{"compound": "rhodochrosite (manganous carbonate)", "space_group": "R-3c, no. 167", "method": "PBEsol", "lowest optical phonon at the zone centre (negative if imaginary) [cm⁻¹]": 140.1}
{"compound": "MoWO6", "space_group": "P4cc, no. 103", "method": "SevenNet-0 (machine-learned potential)", "lowest optical phonon at the zone centre (negative if imaginary) [cm⁻¹]": -59.40}
{"compound": "CdBrI", "system": "freestanding sheet, +1.6% biaxial strain in its plane", "method": "PBE", "lowest optical phonon at the zone centre (negative if imaginary) [cm⁻¹]": 54.07}
{"compound": "Ga2AgLiS4", "space_group": "I-42m, no. 121", "method": "PET-OMat-S+D3(BJ) (machine-learned potential)", "lowest optical phonon at the zone centre (negative if imaginary) [cm⁻¹]": 59.29}
{"compound": "Sn2SiGeS8", "space_group": "Pmmm", "method": "MACE-MPA-0 (machine-learned potential)", "lowest optical phonon at the zone centre (negative if imaginary) [cm⁻¹]": -169.9}
{"compound": "GaInPAs", "space_group": "P3m1, no. 156", "system": "at 3 GPa", "method": "GFN1-xTB (tight binding)", "lowest optical phonon at the zone centre (negative if imaginary) [cm⁻¹]": 27.60}
{"compound": "CsCl-type RuAl", "system": "-2% uniaxial strain along [111]", "method": "SevenNet-l3i5 (machine-learned potential)", "lowest optical phonon at the zone centre (negative if imaginary) [cm⁻¹]": 223.8}
{"compound": "AuBr (aurous bromide)", "space_group": "P42/ncm, no. 138", "system": "+2% uniaxial strain along [100]", "method": "PBE+D3(BJ)", "lowest optical phonon at the zone centre (negative if imaginary) [cm⁻¹]": 21.55, "mean electronic relative permittivity": 6.242, "long-wavelength refractive index (mean over directions)": 2.498}
{"compound": "PbSe", "space_group": "Cmcm", "system": "+2.4% uniaxial strain along [100], other dimensions held", "method": "GFN1-xTB (tight binding)", "remark": "doubtful: it relaxed to a cell whose proportions differ from the given one's by over 8%", "lowest optical phonon at the zone centre (negative if imaginary) [cm⁻¹]": -34.01}
{"compound": "trigonal Te", "space_group": "P3121", "system": "-2.25% uniaxial strain along [11-20], other dimensions held", "method": "PBEsol", "lowest optical phonon at the zone centre (negative if imaginary) [cm⁻¹]": 78.51}
{"compound": "TiHfPb2O6", "space_group": "P4mm, no. 99", "method": "MACE-MPA-0 (machine-learned potential)", "lowest optical phonon at the zone centre (negative if imaginary) [cm⁻¹]": 18.32}
{"compound": "Zr2HfSr3O9", "space_group": "P4/mmm, no. 123", "method": "SevenNet-l3i5 (machine-learned potential)", "lowest optical phonon at the zone centre (negative if imaginary) [cm⁻¹]": -71.67}
{"compound": "FeCo3", "space_group": "C2/m, no. 12", "method": "PET-OMat-S (machine-learned potential)", "lowest optical phonon at the zone centre (negative if imaginary) [cm⁻¹]": 125.5}
{"compound": "ZrTe2I2", "system": "freestanding sheet", "method": "PBEsol", "lowest optical phonon at the zone centre (negative if imaginary) [cm⁻¹]": 43.67}
{"compound": "TaGdP2Cl2", "space_group": "R-3m, no. 166", "method": "PET-OMat-S (machine-learned potential)", "lowest optical phonon at the zone centre (negative if imaginary) [cm⁻¹]": -103.9}
{"compound": "GeHfO4", "space_group": "Cmmm, no. 65", "method": "PBEsol", "lowest optical phonon at the zone centre (negative if imaginary) [cm⁻¹]": 132.1, "mean electronic relative permittivity": 4.686, "long-wavelength refractive index (mean over directions)": 2.165}
{"compound": "SbTiO3", "space_group": "R3m, no. 160", "method": "MACE-MPA-0 (machine-learned potential)", "lowest optical phonon at the zone centre (negative if imaginary) [cm⁻¹]": 133.0}
{"compound": "B2NAs", "space_group": "P-4m2, no. 115", "system": "+1% biaxial strain in the (110) plane, other dimensions held", "method": "GFN1-xTB (tight binding)", "lowest optical phonon at the zone centre (negative if imaginary) [cm⁻¹]": 305.6}
{"compound": "CuPt-ordered GaInP2", "system": "+1.5% biaxial strain in the (0001) plane", "method": "PBE", "lowest optical phonon at the zone centre (negative if imaginary) [cm⁻¹]": 65.23}
{"compound": "NbS2 (niobium(IV) sulfide)", "system": "freestanding sheet, +1.5% biaxial strain in its plane", "method": "PBEsol", "lowest optical phonon at the zone centre (negative if imaginary) [cm⁻¹]": 208.9}
{"compound": "ZrCr4N5", "space_group": "I4/mmm", "method": "PET-OMat-S (machine-learned potential)", "lowest optical phonon at the zone centre (negative if imaginary) [cm⁻¹]": -139.3}
{"compound": "HgCd4S5", "space_group": "Imm2, no. 44", "method": "LDA", "lowest optical phonon at the zone centre (negative if imaginary) [cm⁻¹]": 28.37}
{"compound": "Na7AgO4", "space_group": "R-3m, no. 166", "method": "PBEsol", "lowest optical phonon at the zone centre (negative if imaginary) [cm⁻¹]": -85.19}
{"compound": "antifluorite dipotassium monoxide", "system": "-1.6% uniaxial strain along [111]", "method": "PET-OMAD-S (machine-learned potential)", "lowest optical phonon at the zone centre (negative if imaginary) [cm⁻¹]": 153.9}